Calculated properties

We ran r2SCAN on AcCu<sub>3</sub>Zn<sub>2</sub> (space group #191) and found that its ΔE<sub>f</sub> is -0.17 eV/atom.

When NdScTe<sub>3</sub> (space group #161) is calculated with r2SCAN, the calculated density is 5.50 g/cm3 and the energy above the convex hull of competing phases is 74 meV per atom.

We ran r2SCAN on NaSr<sub>2</sub>Pd<sub>2</sub> (space group #71) and found that its ΔE<sub>f</sub> is -0.42 eV/atom.

We ran r2SCAN on Ca<sub>2</sub>CuSi<sub>2</sub> (space group #63) and found that its V/N is 21.7 Å3/atom.

We ran HSE06 on RbGe<sub>2</sub>F<sub>5</sub> (space group #46) and found that its calculated bandgap energy is 4.95 eV.

When Ca<sub>3</sub>Pd<sub>4</sub>Si<sub>4</sub> (space group #139) is calculated with r2SCAN, the V/N is 19.0 Å3/atom.

When antifluorite dicopper telluride is calculated with HSE06+D3, the V/N is 18.3 Å3/atom.

When GaP containing 1×10¹³ Mg atoms/cm³ and strained by +0.6% is calculated with VASP (r2SCAN) (remark: the next with an even envelope), the energy gap to the next level is 33.3 meV.

We ran PBE on the (221) surface plane of Pa<sub>3</sub>Ta (space group #221) and found that its surface energy is 1.49 J/m².

When Tl<sub>2</sub>CaF<sub>4</sub> (space group #139) is calculated with r2SCAN+rVV10, the net magnetic moment μ is 0.00 μB per atom.

We ran r2SCAN on the (010) surface plane of AcAlSi (space group #74) and found that its WF is 3.07 eV.

We ran r2SCAN on tungstia (space group #14) and found that its calculated bandgap energy is 2.23 eV. Measurements on WO3 (phase not stated) find a band gap of 2.8 eV (orthorhombic).